{"formula": "VWFe2", "case": "thin film exposing the (110) face, ~8 Å thick", "xc": "DFT-PBEsol", "calculated band gap [eV]": 0.00}
{"formula": "Cs3Ag2Cl3Br2", "sg": "I4/mmm", "xc": "DFT-HSE06", "cell parameter a [Å]": 5.241, "c-axis length [Å]": 27.64, "calculated density [g/cm3]": 3.853, "average nearest-neighbor distance [Å]": 3.016, "mean separation ⟨d⟩ between bromine and its 4 closest neighbors [Å]": 2.812}
{"formula": "K2NaTiOF5", "sg": "I4mm", "case": "(100) surface, film 11.7 angstroms in thickness", "xc": "SevenNet-l3i5 (machine-learned potential)", "surface formation energy [J/m²]": 0.39}
{"formula": "FeIr2Pd", "sg": "R3m", "case": "(11-20) surface, film 4.0 angstroms in thickness", "xc": "DFT-PBEsol", "total magnetic moment per atom [μ_B/atom]": 0.72}
{"formula": "LaPdAuGe2", "case": "thin film exposing the (100) face, ~9 Å thick, indexed on the ordered crystal's axes", "xc": "DFT-HSE06", "density of electronic states g(E) within roughly 0.2 eV on either side of the Fermi level [states/eV per atom]": 0.520}
{"formula": "CaY2ZrAs4", "sg": "P2/m", "case": "Si substituting for As (next to 1 Ca, 3 Y and 2 Zr), substitution level 1/16", "xc": "DFT-PBEsol", "density of electronic states g(E) within roughly 0.4 eV on either side of the Fermi level [states/eV per atom]": 0.255}
{"formula": "RhAg2In", "sg": "P4/mmm", "case": "neutral Ag vacancy, 32-atom simulation cell", "xc": "vdW-DF", "density of electronic states g(E) within roughly 0.4 eV on either side of the Fermi level [states/eV per atom]": 0.298}
{"formula": "MgZr3Co2", "sg": "P4/mmm", "xc": "PET-OMat-S (machine-learned potential)", "volume [Å³/atom]": 18.4}